Formula	Space group	Case	Functional	Remark	Result
In dangling bond (backed by two As and two O) with Si in place of the In near the interface of Al2O3 on In-terminated InAs(001)	-	1.0 Å into the InAs from interface 1, its upper cation-terminated (001) face against Al<sub>2</sub>O<sub>3</sub>	HSE06	one site in one model; shallow levels aren't counted	charge state stable throughout the band gap of InAs 2 e
β-Si3N4(0001) with 6.0 NH2 and 6.0 NH per nm²	-	etch step (*N)2SiF2 + HF(g) + H2O(g) → (*N)SiF3 + *NH + H2O(g) (HF breaking the Si-N back bond, with H2O as the proton's relay; once the site has reacted with 1 HF; the site also has a dative bond to *NH2), 1.50 nm² cell	HSE06-D3(BJ)//r²SCAN+rVV10	r2SCAN+rVV10 missed its lab check on barriers; a higher saddle may lie on the way; a lower path may exist	intrinsic barrier from the adsorbed state 1.30 eV; energy of the transition state relative to the isolated reactants 0.04 eV; activation energy of the reverse reaction, measured from the adsorbed products 0.98 eV
a single Fe adatom on bare GaN(10-10)	-	-	transition-state theory on HSE06//r²SCAN+rVV10 with r²SCAN+rVV10's prefactor	the same calculation in r2SCAN+rVV10 missed its lab check on barriers; the adatom is metastable, as it's lower once it enters or rearranges the surface	rate constant k<sub>hop</sub>(25 °C) per path, easiest direction 1400 s⁻¹; rate constant k<sub>hop</sub>(100 °C) per path, easiest direction 100000 s⁻¹; rate constant k<sub>hop</sub>(250 °C) per path, easiest direction 1.4e+07 s⁻¹; rate constant k<sub>hop</sub>(400 °C) per path, easiest direction 2.1e+08 s⁻¹
inward hopping of H at the Rh (100) facet	-	weakest-bound adatom at 10.4 H/nm² coverage (6 per cell), other adatoms staying on the surface, most stable site within 2.15 Å of the surface → most stable site at 2.15–4.3 Å depth, tunneling neglected	rev-vdW-DF2 + harmonic transition-state theory	not checked against measurements; the saddle leads to a state with another adatom moved	common logarithm of the first-order rate constant (s⁻¹) at 200 °C 8.1; common logarithm of the first-order rate constant (s⁻¹) at 300 °C 8.9; common logarithm of the first-order rate constant (s⁻¹) at 400 °C 9.5
CH<sub>3</sub>OH* → CH<sub>2</sub>OH* + H* on Ru(0001) precovered with 1.3 dmbd nm⁻²	-	1.59 nm² cell, dmbd: 2,3-dimethylbutadiene	rev-vdW-DF2	not checked against measurements	reaction energy relative to isolated adsorbed species, without coadsorbate interactions -0.22 eV
diamond cubic Si	Fd-3m	Bi on Si's site next to interstitial Cl, net spin 0 μB at charge +2 and 1 μB at charge +1	r2SCAN	one charge is never the lowest (negative U); the pair isn't bound at some charges	ΔQ (+2/+1) 1.99 amu^½ Å; largest atomic displacement between the +2 and +1 charge states 0.26 Å
monoclinic ZrO2	P21/c	Al on Zr's site next to Hf on Zr's site, charge 0, spin 1/2, about C1 symmetry, nucleus: O with 1 Al at 1.85 Å and 2 Zr at 2.04 to 2.16 Å, 2.68 Å from the atom with the most spin	r²SCAN on HSE06 geometries	a lower, rearranged state exists	¹⁷O quadrupolar coupling constant C<sub>Q</sub> -0.78 MHz; integrated spin magnetization in the atom's Voronoi volume 0.047 electrons
interstitial O near SiO<sub>2</sub> on Si-strained Si<sub>0.5</sub>Ge<sub>0.5</sub>(001)	-	in a-SiO<sub>2</sub>, 3.7 Å from interface 2, nearest neighbours 1 O + 1 Si (q = 0) and 2 Si (q = -2)	HSE06	one site in one model; one charge is only metastable; its depth differs with its charge; this method missed its lab check	0/-1 trap level above the Si<sub>0.5</sub>Ge<sub>0.5</sub> valence band edge -0.40 eV; E<sub>c</sub> − E(0/-1), Si<sub>0.5</sub>Ge<sub>0.5</sub> 1.14 eV; 0/-1 CTL referenced to the VBM of amorphous SiO<sub>2</sub> 4.05 eV; thermodynamic transition level (0/-1), energy below the conduction band minimum of amorphous SiO<sub>2</sub> 3.42 eV
monoclinic HfO2	P21/c	Y on Hf's site next to interstitial Li, charge -1, spin 1/2, about C1 symmetry, nucleus: Hf with 7 O at 2.05 to 2.23 Å, 3.31 Å from the atom with the most spin	DD-PBE0 on HSE06 geometries	this charge is never the stable one	integrated spin magnetization in the atom's Voronoi volume 0.030 electrons
interstitial O in amorphous In-Zn oxide (In:Zn = 5:1)	-	-	HISS	a learned potential made the glass; not checked against measurements; it may sooner change its charge at most sites; a lower hop is often missed	standard deviation over sites of the lowest single-hop barrier (charge -2, the spare oxide ion moves on) 0.34 eV; standard deviation over sites of the lowest single-hop barrier (charge 0, the O-O bond passes to another pair of O) 0.23 eV
short-circuited IrO<sub>2</sub>(100)/Hf<sub>0.5</sub>Zr<sub>0.5</sub>O<sub>2</sub>(001)/IrO<sub>2</sub>(100) capacitor with a polar Pca2_1 film and O-terminated electrodes	-	8 cation planes thick, ordered alloy, rutile IrO2 strained to fit the film, abrupt single-domain model, polarization counted from cubic fluorite, with 1/2 O removed and 1/2 F added for each outermost cation at its top interface, polarized away from the top interface	RPBE on r²SCAN+rVV10 geometries	not checked against measurements; the reference film became distorted at an interface; includes any change in the interface's reconstruction	energy change from the stoichiometric interface (relative to O2 and F2 at 0 K, uncorrected) -1.23 eV per O replaced
reaction IrCp(CO)2* → IrCp(CO)* + CO* on Ir(211) precovered with 7.7 CO per nm²	-	A = 1.82 nm²	harmonic transition-state theory on rev-vdW-DF2	this method missed its lab check on clean surfaces' barriers; an adsorbate's ring lies on the surface, and has nearly left its metal; an adsorbed state may be short-lived; may be too fast, as any rise to the separated fragments isn't counted	log10 of the rate constant of the forward reaction in s⁻¹ at 200 °C 12.0; log10 of the rate constant of the forward reaction in s⁻¹ at 300 °C 12.1; log10 of the rate constant of the forward reaction in s⁻¹ at 400 °C 12.2
gaseous Ti(C5Me5)(OMe)	-	name: methoxo(pentamethylcyclopentadienyl)titanium	G0W0@ωB97X-D3(BJ)//ωB97X-D3(BJ)	not checked against measurements	binding energy of occupied level 19 counted down from the HOMO, degenerate levels counted once 22.8 eV; binding energy of occupied level 20 counted down from the HOMO, degenerate levels counted once 24.2 eV; binding energy of occupied level 21 counted down from the HOMO, degenerate levels counted once 26.7 eV; binding energy of occupied level 22 counted down from the HOMO, degenerate levels counted once 29.2 eV
alpha-SnO	-	K substituting for Sn complexed with an O vacancy defect, charge +1, atom: Sn with 4 O at 2.14 to 2.50 Å, 4.4 Å from the defect	r2SCAN	-	ground-state Bader charge of Sn 1.31 e; Bader charge difference Δq of Sn (defective minus pristine crystal) -0.01 e
polar orthorhombic HfO<sub>2</sub> with Ti substituting for 12.5% of the cations	-	(111) film biaxially strained by 0%, one Hf<sub>28</sub>Ti<sub>4</sub>O<sub>64</sub> SQS, P reversal in 32 f.u., lowest path found, path unconstrained	PBEsol	not checked against measurements; the saddle is unconfirmed	polarisation switching barrier 46.0 meV per formula unit
bare AlN(10-10)	-	recoil ejection of Al from the surface, kick 25° from the outward normal at a random open azimuth to the Al atom, which has 3 Al-N bonds to the surface and lies 0.21 Å below the highest atom, 0.93 nm² cell at 0 K, one trajectory after a recoil of 15.51 eV	r²SCAN molecular dynamics	-	out-of-plane kinetic energy of the aluminum atom at 6.11 fs 11.32 eV; out-of-plane kinetic energy of the aluminum atom at 11.86 fs 9.15 eV; out-of-plane kinetic energy of the aluminum atom at 18.24 fs 7.10 eV; out-of-plane kinetic energy of the aluminum atom at 25.38 fs 5.50 eV; out-of-plane kinetic energy of the aluminum atom at 34.5 fs 4.29 eV; out-of-plane kinetic energy of the aluminum atom at 43.03 fs 3.33 eV
rhombohedral perovskite AlLaO<sub>3</sub>	-	N substituting for O complexed with N substituting for O, defect charge 0, C1 point symmetry	PBEsol at r²SCAN's lattice	-	nitrogen–nitrogen bond distance in the defect centre 1.611 Å
non-crystalline In–Ga–Zn oxide with [In]:[Ga]:[Zn] = 10:1:1	-	O atom (bonded to 3 In; to 4 In without the defect; 2.48 Å from the defect) at interstitial H (charge -1; as H on metal; nearest metals In at 1.9 Å, In at 2.1 Å, Ga at 2.3 Å, Ga at 2.6 Å and In at 2.8 Å)	r2SCAN	not checked against measurements; a learned potential made the glass; usually not the lowest form at this charge; without the cell's charged background, about 0.2 eV higher per unit of positive charge; with the core hole its sign may differ	O 1s XPS binding energy shift (initial-state approximation) referenced to the mean of all O sites in the defect-free film -0.11 eV; initial-state O 1s core-level shift (CLS) from the same atom's binding energy in the pristine structure -0.44 eV
Ag	Fm-3m, no. 225	He interstitial at the 1/2⟨110⟩ edge dislocation, slip vector 1/2⟨110⟩ on (111), line sense along ⟨112⟩, one defect per 9.9 Å of dislocation length	PBEsol	the same calculation in r2SCAN missed its lab check	defect–dislocation binding energy, positive for attraction 0.77 eV
Al<sub>3</sub>Ru<sub>2</sub>	I4/mmm, no. 139	freestanding 1.26 nm thick membrane with (101) surface orientation, made, 21 atomic planes, both surfaces truncated at the Al plane 0.58 Å above the next Al plane, current in the [010] direction at 300 K	RPBE on rescaled r²SCAN geometries	not checked against measurements	conductance per unit width in the ballistic limit (Fermi energy shifted by -0.2 eV) 8.86 G₀/nm; conductance per unit width in the ballistic limit (Fermi energy shifted by -0.1 eV) 9.18 G₀/nm; conductance per unit width in the ballistic limit (Fermi energy shifted by +0.1 eV) 7.65 G₀/nm; conductance per unit width in the ballistic limit (Fermi energy shifted by +0.2 eV) 6.54 G₀/nm
reaction Al(CH<sub>3</sub>)<sub>2</sub>* + ZrF<sub>4</sub>* → Al(CH<sub>3</sub>)<sub>2</sub>F* + ZrF<sub>3</sub>* on Al-terminated D023-ZrAl<sub>3</sub>(110)	-	-	rev-vdW-DF2	this method missed its lab check; the saddle has no imaginary mode on a rigid slab	barrier height from the separately adsorbed reactants 0.66 eV
alpha-quartz SiO<sub>2</sub>	-	Ga substituting for Si complexed with Na at an interstitial site, lowest-energy configuration for each charge state	r2SCAN	not checked against measurements	relaxation volume ΔV<sub>rel</sub> of the +1 charge state, Fermi energy at the valence band edge 22.0 Å3; V<sub>rel</sub> (q = +1, E<sub>F</sub> = CBM) 36.9 Å3
monoclinic Ga<sub>2</sub>O<sub>3</sub>	-	Al substituting for Ga complexed with Be substituting for Ga, charge +1, spin 1, on the Ga site with 4 O at a mean 1.84 Å and the Ga site with 6 O at a mean 2.00 Å, about C1 symmetry, nucleus: Ga with 4 O at 1.81 to 1.93 Å, 3.37 Å from the atom with the most spin	DD-PBE0 on HSE06 geometries	the sign means little, as η is near 1	e²qQ/h for ⁶⁹Ga 31.6 MHz
(1-102)-oriented α-Al<sub>2</sub>O<sub>3</sub> with 8.2 HF/nm² adsorbed on a previously adsorbate-free surface	-	cell area 1.22 nm²	RPBE//r²SCAN+rVV10	-	modification-induced vacuum level shift, measured against the potential deep inside the slab 2.48 eV